{"formula": "dissociative attachment process e + ReOCl → O + ReCl⁻ in the gas phase", "xc": "B2GP-PLYP-D3(BJ)//ωB97X-D3(BJ)", "remark": "not checked against measurements; includes a large, rough spin-orbit shift", "thermochemical threshold at 0 K [eV]": 5.27}
{"formula": "2H-MoS₂", "sg": "P6₃/mmc", "case": "molybdenum-site erbium", "xc": "DD-RSH-CAM", "remark": "a charge may not be stable; this method missed its lab check; 4f levels left out", "(3-/2-) triple acceptor level above the valence band [eV]": 1.44, "(3-/2-) triple acceptor level below the conduction band [eV]": 0.03}
{"formula": "gas-phase dissociation SiH2(OMe)2 → SiH(OMe)2 + H", "xc": "r2SCAN-D4//ωB97X-D3(BJ)", "remark": "not checked against measurements", "bond dissociation energy at 0 K [eV]": 3.81}
{"formula": "Pca2_1 HfO₂:(La,Sc) with 3.12% La and 3.12% Sc on the cation sublattice and 1.56% charge-compensating V_O on the O sublattice", "case": "σ = 0, single SQS configuration, Hf₃₀LaScO₆₃", "xc": "r2SCAN+rVV10", "average transverse effective charge Z*T of La [e]": 4.25, "average transverse effective charge Z*T of Hf [e]": 5.18, "average transverse effective charge Z*T of Sc [e]": 4.01, "average transverse effective charge Z*T of O [e]": -2.60}
{"formula": "w-ZnO with a 180° domain wall on (21-30)", "case": "IDB* with kinks 2.5 u.c. apart, migration step = shift of the existing kinks, +3% biaxial strain ⊥ c", "xc": "r2SCAN+rVV10", "remark": "this method missed its lab check", "domain-wall expansion (wall-normal) [pm]": 6}
{"formula": "aqueous cleavage of the Si-Si bond of SiH-Si under the dimer of a nine-atom cage cut from Si(100) and capped with H (a cluster model of silicon) by F⁻", "case": "3 additional explicit water molecules, 1 M etchant, direct pathway without adduct formation", "xc": "r2SCAN-D4/SMD//B3LYP-D4", "remark": "this method missed its lab check; the change with temperature is unreliable", "base-10 logarithm of the per-bond Eyring rate in s⁻¹ at 80 °C and an etchant concentration of 1 mol L⁻¹": -4.3}
{"formula": "AlB2-type NbB₂", "sg": "P6/mmm", "case": "structure optimized with r2SCAN", "xc": "LAK + Boltzmann transport with a constant mean free path", "remark": "the same calculation in r2SCAN missed its lab check", "apparent carrier conc. n_Hall at 295 K (from magnitude of avg. RH) [×10²² cm⁻³]": 5.21, "μH(295 K) per nm of mean free path [cm²/(V s)]": 2.01}
{"formula": "interstitial O₂ in a-InGaZnO with In:Ga:Zn = 10:1:1", "case": "EF = E_CBM, with respect to O₂(g), site bordering a void, geometry at charge 0: spin-triplet O₂, both O atoms without metal bonds", "xc": "HISS", "remark": "a learned potential made the glass; not checked against measurements, and a related check on crystals missed; without dispersion; one site in one model", "energy of formation for charge state 0 [eV]": 0.86, "energy of formation for charge state -1 [eV]": 0.06}
{"formula": "Cu(111) + 6.1 Cl/nm² (adsorbed on the bare surface)", "case": "reaction Cl(g) → Cl(surface), 0.66 nm² surface cell", "xc": "rev-vdW-DF2//r2SCAN+rVV10", "remark": "r2SCAN+rVV10 missed its lab check", "mean ΔE_rxn from zero up to this coverage [eV]": -3.38}
{"formula": "the aqueous cleavage of the In-Sb bond of In(OH)2(H2O)-SbH2 (a cluster model of InSb) by H3PO4", "case": "3 further explicit waters, etchant at 1 mol/L, a path on which the metal first binds the new group", "xc": "PBE0-D3(BJ)/SMD//B3LYP-D4", "remark": "this method missed its lab check; the change with temperature is unreliable; the metal has fewer neighbors than in many solids, so may react far more easily than its film; the metal may hold too few waters; ωB97M-V's barriers on metals are below measured ones", "base-10 logarithm of the per-bond Eyring rate in s⁻¹ at 80 °C and an etchant concentration of 1 mol L⁻¹": -4.1, "base-10 logarithm of the per-bond Eyring rate in s⁻¹ at 160 °C and an etchant concentration of 1 mol L⁻¹": -1.0}
{"formula": "otherwise H-covered Si(111)", "case": "reaction Br* + H* → HBr(g) (recombinative desorption) at two neighbouring top atoms (Ge-Br and Ge-H), 1.15 nm² cell", "xc": "RPBE//r2SCAN+rVV10", "remark": "r2SCAN+rVV10 missed its lab check on barriers", "activation energy Ea [eV]": 2.15, "reverse activation barrier measured from the adsorbed final state [eV]": -0.01, "energetic span of the reaction path, desorption included (largest rise from any state to a later one) [eV]": 2.16}
{"formula": "sp²-bonded amorphous BN", "case": "one HCl molecule", "xc": "PBE0-D3(BJ) on r2SCAN+rVV10 geometries", "remark": "not checked against measurements; the glass is a bond-switching model; for the intact gas, which may also react with the glass", "median over 5 cells of the minimum solution energy (relative to the free gas, negative if bound) [eV]": -0.37}
{"formula": "Ta₂N", "sg": "P-31m", "case": "interstitial silver (Agᵢ) diffusion", "xc": "DFT (r2SCAN)", "remark": "not checked against measurements", "migration barrier within the (001) plane [eV]": 1.31, "migration barrier in all three dimensions [eV]": 2.90, "solution energy at the highest saddle point, relative to bulk Ag [eV]": 9.23}
{"formula": "amorphous InGaZnO₄", "case": "In atom (with a share of the trapped electrons; neighbours O at 2.17, 2.18, 2.22 and 2.25 Å; nearest metal In at 2.94 Å; 3.19 Å from the defect) at interstitial H (charge -1; as a hydroxyl; nearest metals Zn at 2.2 Å, Ga at 2.2 Å, Ga at 2.6 Å, Zn at 2.8 Å and In at 3.1 Å)", "xc": "HSE06 on r2SCAN geometries", "remark": "such values missed their lab check, which had only other elements; a learned potential made the glass; metals trap two of the electrons, and in HSE06 such forms are almost never as stable as charge +1; includes a lasting rearrangement of the glass", "¹¹⁵In quadrupolar coupling constant C_Q [MHz]": 252, "EFG asymmetry parameter η": 0.42}
{"formula": "Ti(N(CH3)2)3Cp adsorbed on Si/Ti-terminated C54-TiSi2(131) (axes a < b < c)", "xc": "rev-vdW-DF2", "remark": "some starts fell apart, so it may be short-lived", "longest intra-adsorbate Ti-C bond length [Å]": 2.67, "d_max(C-C) within the adsorbate [Å]": 1.44, "d(Ti–H) in the adsorbate [Å]": 2.05}
{"formula": "water attack facilitated by H₃PO₄(aq) on the SiN_x model cluster Si(NH₂)₃-NHSi(OH)₃ with rupture of the Si–N bond", "case": "with 3 extra explicit water molecules and 1 M etchant, via an associative route", "xc": "ωB97M-V/SMD//B3LYP-D4", "remark": "this method missed its lab check", "ΔG (separated reactants → TS4, Si–O bond forms, T = 25 °C) [kJ/mol]": -37.4, "ΔG_IM4 relative to the sum of the isolated reactants (adduct, T = 25 °C) [kJ/mol]": -71.2, "G(TS5) − G(separated reactants) at 25 °C for the step with 2 H transfers [kJ/mol]": -60.0, "Gibbs free energy of the fifth intermediate (adduct) relative to the separated reactants at 25 °C [kJ/mol]": -105.1, "ΔG(TS6, Si–O cleavage) vs. separated reactants at 25 °C [kJ/mol]": -30.5, "Gibbs free energy of intermediate 6 (adduct) relative to the separated reactants at 25 °C [kJ/mol]": -67.7}
{"formula": "3C polytype of SiC (F-43m) with boron substituting for 6.25% of the carbon at a dopant density of 3.0×10²¹ cm⁻³", "case": "neutral dopants in a periodic supercell, undoped r2SCAN lattice parameters, without SOC", "xc": "DFT (r2SCAN)", "remark": "the same calculation in HSE06 missed its lab check; the mass is rough, as the band is strongly mixed", "optical (conductivity) effective mass of holes [m_0]": 0.728, "bare plasma frequency ωp [eV]": 2.39}
{"formula": "wurtzite GaN(0001) film sandwiched between two Pd(111) electrodes under short-circuit boundary conditions", "case": "film thickness 8 cation planes, face-centered cubic palladium strained in-plane to match the film, atomically sharp interfaces, single-domain state", "xc": "r2SCAN+rVV10", "remark": "not checked against measurements", "lower principal value of the electrode's lattice-mismatch strain when fitted to the film (positive if stretched) [%]": -0.1, "first principal strain ε1 of the electrode lattice-matched to the film (tension positive) [%]": -0.1}
{"formula": "Ru-terminated CsCl-type RuAl(100) with a flat, clean surface", "case": "primitive surface cell", "xc": "LAK + Boltzmann transport", "remark": "the same calculation in r2SCAN missed its lab check on pure metals", "diffusivity of surface scattering, 1 - p (0 if perfectly specular)": 0.031, "excess resistivity × film thickness per surface, thick-film limit [μΩ cm nm]": 0.26, "diffuse scattering fraction 1 - p before relaxation (0 for specular scattering)": 0.015, "fully diffuse value of one surface's contribution to (ρ − ρ0)d in a thick film [μΩ cm nm]": 8.22}
{"formula": "freestanding HfO₂ membrane with (111) faces and 5 cation layers, derived from the monoclinic P21/c polymorph", "case": "H₂O uptake: 6 per 49 Å² per face", "xc": "r2SCAN+rVV10", "remark": "not checked against measurements", "surface stress f along the 7.26 Å cell axis (f > 0 for tension) [N/m]": -0.17, "surface stress τ transverse to the 7.26 Å unit-cell edge (τ > 0 tensile) [N/m]": -1.47, "magnitude of the shear component of the surface stress along the 7.26 Å axis [N/m]": 1.05}
{"formula": "iPrOH adsorbed on Ru(0001), with a quarter layer of O in hcp hollows (2×2)", "case": "adsorbed as the whole molecule, 0.99 per square nanometre", "xc": "vdW-DF2", "shortest adsorbate–surface O–Ru distance [Å]": 2.29}
{"formula": "bare Mo(110)", "case": "reaction SiH2(NEt2)2 → SiH(NEt2)2* + H* (SiH2(NEt2)2 = bis(diethylamino)silane) at a full inhibitor layer of butanethiol (bound by BuSH → C4H9S* + ½ H2; 5.9 per nm²), less one molecule per cell,, 1.54 nm² cell", "xc": "rev-vdW-DF2//r2SCAN+rVV10", "remark": "not checked against measurements; from a constrained structure, not a true saddle", "ETS − E(separated reactants) [eV]": 4.72, "transition-state energy relative to the adsorbed state [eV]": 5.22}
{"formula": "cluster of 6 Cu atoms on W(110) precovered with 0.5 ML of O at threefold sites in a (2×1) pattern", "case": "unreacted with the surface", "xc": "DFT-PBEsol", "remark": "the same calculation in r2SCAN+rVV10 missed its lab check; a larger cell may hold a lower, longer shape; rests on an intact structure that is metastable against reacting with the surface", "energy of the heaped or upright form less the flat-lying form [eV]": -0.04}
{"formula": "beta-Ga₂O₃", "sg": "C2/m", "case": "carbon–fluorine defect pair (C_O–F_O), charge 0, spin 1/2, on the O site with 3 Ga at a mean 1.91 Å and the O site with 3 Ga at a mean 1.87 Å, about C1 symmetry, nucleus: F with 2 Ga at 1.89 to 2.14 Å, part of the defect, 2.99 Å from the atom with the most spin", "xc": "r2SCAN on HSE06 geometries", "remark": "this charge is never the stable one", "site spin magnetisation (Voronoi-cell integration) [electrons]": 0.004}